Computed values

When a tetragonal BeZnGe2As4(100) slab (I-4) (11.0 Å thin film) is calculated with HSE06, the mean distance to the nearest neighbour is 2.339 Å, the distance between the film's outermost nuclei is 11.33 Å and the shortest distance between two atoms is 2.202 Å.

When orthorhombic Ti3Ir2CoGa2Al (Amm2) is calculated with PBEsol, the volume is 14.3 Å³ per atom.

When an orthorhombic AuAg2(100) slab (Immm) (8.5 Å thin film) is calculated with HSE06 (remark: doubtful), the density of states within about 0.2 eV of the Fermi level is 0.236 states/eV per atom.

When tetragonal CaRhSi (P4/nmm) is calculated with PBEsol, the lowest optical phonon at the zone centre (negative if imaginary) is 163.2 cm⁻¹.

We ran r2SCAN on neutral V_C in hexagonal ScCo2C (P6_222) (pure-element reservoirs, 36-atom supercell) (remark: doubtful) and found that its defect formation energy is 0.77 eV.

We ran r2SCAN on N_O in tetragonal Ni3O4 (I4_1/amd) (substituted fraction x = 1/16) (remark: doubtful: the cells may be in different spin or electronic states, so their differences needn't come from the stated change) and found that its density of states within about 0.4 eV of the Fermi level is 0.276 states/eV per atom, its spin polarisation near the Fermi level is 37.59 %, its net spin moment of the cell is 14.94 μB and its largest spin moment on one atom is 1.655 μB.

When a rhombohedral AuSn2Sb(10-10) slab (R-3m) (6.1 Å thin film) is calculated with HSE06 (remark: doubtful: it includes the strain energy of another functional's geometry), the surface energy is 0.41 J/m².

When neutral V_Te (site 2 of 2) in trigonal Hf3Se4Te2 (P3m1) (36 atoms/cell) is calculated with HSEsol, the density of states within about 0.4 eV of the Fermi level is 0.181 states/eV per atom.

When neutral H_i in rhombohedral Pb8SSe3Te4 (R-3m) (pure-element reservoirs, 32-atom supercell) is calculated with PET-OMAD-S (machine-learned potential), the defect formation energy is 0.66 eV.

When a film, in (11-20) orientation, of YScAu2Ga2 (thickness of about 9 Å, with substitution of the outermost Au by Ag) is calculated with HISS+SOC, the density of states within about 0.2 eV of the Fermi level is 0.341 states/eV per atom.

When rhombohedral ordered Sn0.25Ge0.75 (R3m) is calculated with r2SCAN, the lattice constant a is 4.181 Å and the lattice constant c is 40.99 Å.

We ran r2SCAN+D3(BJ)-ATM on tetragonal WIr2Al (P4/mmm) and found that its density of states within about 0.4 eV of the Fermi level is 0.259 states/eV per atom.

When a neutral Ar interstitial in Sc3NiAl5 (P31m) (27-atom cell) is calculated with OFR2, the density of states within about 0.4 eV of the Fermi level is 0.391 states/eV per atom.

We ran SevenNet-0 (machine-learned potential) on a cubic Cr2Al3(001) slab (P4_132) (8.1 Å thin film) and found that its surface energy is 1.69 J/m².

We ran LDA on Zr substituting for Cr (12-fold site) in Cr23C6 (Fm-3m) (1 in 23) and found that its density of states within about 0.4 eV of the Fermi level is 0.900 states/eV per atom.

When MoBr3 (Pmmn) is calculated with r2SCAN, the largest spin moment on one atom is 2.047 μB.